First-principles data

Calculations on an O atom (bonded to 2 In and 1 Zn; 3.68 Å from the defect) at an O vacancy with one H 2.1 Å away (charge -1; as H on metal; the missing O was bonded to 2 Ga and 1 Zn; the metals nearest to the vacant site are Ga at 1.4 Å, Ga at 1.4 Å, Zn at 1.9 Å, Ga at 3.8 Å and In at 3.8 Å) in InGaZnO₄ (amorphous, low density, 5.24 g/cm³) with r2SCAN (remark: not checked against measurements; a learned potential made the glass; metals trap two of the electrons, and in HSE06 such forms are almost never as stable as charge +1; without the cell's charged background, about 0.2 eV higher per unit of positive charge; with the core hole its sign may differ) yield an initial-state O 1s binding energy relative to the average for oxygen in the defect-free film of -0.23 eV and an initial-state O 1s core-level binding energy shift relative to the same atom in the defect-free structure of -0.01 eV.
Calculations on an O atom (bonded to 1 Ga and 3 Zn; 2.74 Å from the defect) at an O vacancy holding one H (charge -1; as H on metal; the missing O was bonded to 1 Ga and 3 Zn; nearest metals Ga at 1.8 Å, Zn at 2.1 Å, Zn at 2.2 Å, Zn at 2.8 Å and Zn at 3.2 Å) in amorphous Ga-Zn-O with Ga:Zn = 1:2 with r2SCAN (remark: not checked against measurements; a learned potential made the glass; metals trap two of the electrons, and in HSE06 such forms are almost never as stable as charge +1; without the cell's charged background, about 0.2 eV higher per unit of positive charge; with the core hole its sign may differ) yield an initial-state O 1s binding energy relative to the average for oxygen in the defect-free film of 0.24 eV and an initial-state O 1s core-level binding energy shift relative to the same atom in the defect-free structure of -0.19 eV.
Calculations on an O atom (neighbours In at 2.06 Å (which has 6 O), In at 2.11 Å (5 O), In at 2.13 Å (7 O)) in amorphous In-Ga-O with In:Ga = 2:1 (defect-free, melt-quenched sample 3) with r2SCAN (remark: not checked against measurements; a learned potential made the glass) yield an initial-state O 1s binding energy relative to the average for oxygen in the defect-free film of -0.69 eV.
Calculations on an O atom (bonded to 2 In and 2 Zn; 3.05 Å from the defect) at an O vacancy (charge +2; the missing O was bonded to 4 Zn; nearest metals Zn at 2.2 Å, Zn at 2.4 Å, Zn at 2.5 Å, Zn at 2.8 Å and Zn at 3.5 Å) in amorphous In-Zn-O with In:Zn = 1:3 with r2SCAN (remark: not checked against measurements; a learned potential made the glass; without the cell's charged background, about 0.2 eV higher per unit of positive charge; with the core hole its sign may differ) yield an initial-state O 1s binding energy relative to the average for oxygen in the defect-free film of 0.09 eV and an initial-state O 1s core-level binding energy shift relative to the same atom in the defect-free structure of 0.30 eV.
With r2SCAN, we obtain for an O atom (bonded to 2 In, 1 Ga and 1 Zn; 3.53 Å from the defect) at an O vacancy with one H 2.1 Å away (charge -1; as H on metal; the missing O was bonded to 1 In and 2 Ga; the metals nearest to the vacant site are Ga at 1.6 Å, Ga at 1.6 Å, In at 2.3 Å, Ga at 3.5 Å and Ga at 3.8 Å) in a-InGaZnO (In:Ga:Zn = 2:3:1) (remark: not checked against measurements; a learned potential made the glass; metals trap two of the electrons, and in HSE06 such forms are almost never as stable as charge +1; without the cell's charged background, about 0.2 eV higher per unit of positive charge; with the core hole its sign may differ) an initial-state O 1s binding energy relative to the average for oxygen in the defect-free film of 0.29 eV and an initial-state O 1s core-level binding energy shift relative to the same atom in the defect-free structure of -0.04 eV.
Calculations on an O atom (bonded to 1 In and 3 Zn; 3.23 Å from the defect) at interstitial H (charge +1; as a hydroxyl; nearest metals Zn at 2.5 Å, Zn at 2.6 Å, Zn at 2.6 Å, Zn at 2.7 Å and Zn at 2.9 Å) in amorphous In-Zn-O with In:Zn = 1:2 with r2SCAN (remark: not checked against measurements; a learned potential made the glass; without the cell's charged background, about 0.2 eV higher per unit of positive charge; with the core hole its sign may differ) yield an initial-state O 1s binding energy relative to the average for oxygen in the defect-free film of -0.14 eV and an initial-state O 1s core-level binding energy shift relative to the same atom in the defect-free structure of -0.02 eV.
Calculations on an O atom (bonded to 1 In, 1 Ga and 1 Zn; to 2 In, 1 Ga and 1 Zn without the defect; 3.43 Å from the defect) at two interstitial H from a split H2 (charge 0; as one H on metal and a hydroxyl; the metals nearest to either H are Zn at 1.7 Å, Zn at 1.8 Å, In at 2.7 Å, Zn at 2.7 Å and Zn at 2.7 Å) in a-InGaZnO (In:Ga:Zn = 5:1:6) with r2SCAN (remark: not checked against measurements; a learned potential made the glass; with the core hole its sign may differ) yield an initial-state O 1s binding energy relative to the average for oxygen in the defect-free film of 0.00 eV and an initial-state O 1s core-level binding energy shift relative to the same atom in the defect-free structure of -0.20 eV.
Calculations on an O atom (bonded to 1 In and 3 Zn; 3.22 Å from the defect) at an O vacancy holding one H (charge +1; as H on metal; the missing O was bonded to 4 Zn; nearest metals Zn at 1.9 Å, Zn at 2.0 Å, Zn at 2.1 Å, Zn at 3.1 Å and Zn at 3.1 Å) in amorphous In-Zn-O with In:Zn = 1:5 with r2SCAN (remark: not checked against measurements; a learned potential made the glass; without the cell's charged background, about 0.2 eV higher per unit of positive charge; with the core hole its sign may differ) yield an initial-state O 1s binding energy relative to the average for oxygen in the defect-free film of -0.27 eV and an initial-state O 1s core-level binding energy shift relative to the same atom in the defect-free structure of -0.21 eV.
Calculations on an O atom (bonded to 1 In and 2 Ga; 3.30 Å from the defect) at an O vacancy (charge +2; the missing O was bonded to 2 In and 1 Ga; nearest metals In at 2.1 Å, In at 2.7 Å, Ga at 3.0 Å, Ga at 3.0 Å and Ga at 3.2 Å) in amorphous In-Ga oxide (In:Ga = 1:1) with r2SCAN (remark: not checked against measurements; a learned potential made the glass; includes a lasting rearrangement of the glass; without the cell's charged background, about 0.2 eV higher per unit of positive charge; with the core hole its sign may differ) yield an initial-state O 1s binding energy relative to the average for oxygen in the defect-free film of 0.28 eV and an initial-state O 1s core-level binding energy shift relative to the same atom in the defect-free structure of 0.21 eV.
With r2SCAN, we obtain for an O atom (bonded to 4 In; 3.15 Å from the defect) at an O vacancy (charge +2; the missing O was bonded to 4 In and 1 Zn; nearest metals Zn at 2.3 Å, In at 2.4 Å, In at 2.4 Å, In at 2.5 Å and In at 2.8 Å) in amorphous In-Zn oxide (In:Zn = 2:1) (remark: not checked against measurements; a learned potential made the glass; includes a lasting rearrangement of the glass; without the cell's charged background, about 0.2 eV higher per unit of positive charge; with the core hole its sign may differ) an initial-state O 1s binding energy relative to the average for oxygen in the defect-free film of 0.11 eV and an initial-state O 1s core-level binding energy shift relative to the same atom in the defect-free structure of -0.23 eV.
Calculations on an O atom (bonded to 4 In; 3.47 Å from the defect) at two interstitial H from a split H2 (charge 0; as one H on metal and a hydroxyl; the metals nearest to either H are In at 1.7 Å, Zn at 2.5 Å, Ga at 2.6 Å, In at 2.6 Å and Ga at 3.0 Å) in a-InGaZnO (In:Ga:Zn = 2:1:1) with r2SCAN (remark: not checked against measurements; a learned potential made the glass; the structure isn't a minimum in HSE06; with the core hole its sign may differ) yield an initial-state O 1s binding energy relative to the average for oxygen in the defect-free film of -0.04 eV and an initial-state O 1s core-level binding energy shift relative to the same atom in the defect-free structure of 0.41 eV.
With r2SCAN, we obtain for an O atom (bonded to 2 In and 1 Ga; 2.96 Å from the defect) at an O vacancy holding two H (charge 0; as two H on metals; the missing O was bonded to 2 In and 1 Ga; nearest metals In at 1.8 Å, In at 2.1 Å, Ga at 2.9 Å, In at 3.2 Å and In at 3.5 Å) in a-InGaZnO (In:Ga:Zn = 10:1:1) (remark: not checked against measurements; a learned potential made the glass; with the core hole its sign may differ) an initial-state O 1s binding energy relative to the average for oxygen in the defect-free film of -0.07 eV and an initial-state O 1s core-level binding energy shift relative to the same atom in the defect-free structure of -0.12 eV.